Computed values

We ran r2SCAN and PBEsol+U on Y2ScCrS6 in P21/c and found that its static dielectric constant is 20.5.

When KLiThSe3 in Cmcm (300 K) is calculated with r2SCAN+rVV10, the median speed (heat carriers along the best direction) is 1.7 km/s and the median lifetime (heat carriers along the best direction) is 8.8 ps.

When ordered W0.5Mo0.5Te1.5Se0.5 in P-6m2 (600 K) is calculated with r2SCAN+rVV10, the median free path (heat carriers) is 55 nm, the median speed (heat carriers) is 2.2 km/s and the median lifetime (heat carriers) is 22 ps.

When the S 2p core level of BaCu2SnS4 in P3121 (reference: 2H-TaS2, in space group 194) is calculated with DFT (r2SCAN), the binding energy from the valence band top is 161.71 eV, the binding energy shift is 0.90 eV, the initial state part of the shift is 0.45 eV and the screening part of the shift is 0.44 eV.

We ran DFT (r2SCAN) on Al2(Se2O5)(SeO3)2 in Pc (300 K) and found that its frequency below which heat is carried in 100 nm grains (50%) is 54 cm-1 and its frequency below which heat is carried in 100 nm grains (90%) is 204 cm-1.

We ran HSE06 + SOC on ordered Ge0.4375Si0.5625 in Pm and found that its undoped conductivity over relaxation time (600 K) is 0.00068 ×10¹⁸ per Ω m s and its undoped conductivity over relaxation time (900 K) is 0.030 ×10¹⁸ per Ω m s.

We ran hybrid DFT (HSE06) on LiAlSi4O10 in P2/c and found that its electronic permittivity is 2.23, its refractive index is 1.49, its birefringence is 0.012, its reflectance below the gap is 0.039 and its electronic polarisability is 14.8 Å³ per formula unit. Experiment gives LiAlSi4O10 (P2/c) a refractive index of 1.51 (petalite, at 589 nm, mean index). Experiment gives LiAlSi4O10 (petalite) a size of the birefringence of 0.014 (at 589 nm).

When conduction electrons in C4H14CdCl4N2 in P21/c is calculated with HSE06 + SOC, the Seebeck coefficient at 600 K (doping 1e+18 per cm³) is -571 μV/K, the Seebeck coefficient at 600 K (doping 1e+19 per cm³) is -373 μV/K, the Seebeck coefficient at 600 K (doping 1e+20 per cm³) is -185 μV/K and the Seebeck coefficient at 600 K (doping 1e+21 per cm³) is -39 μV/K.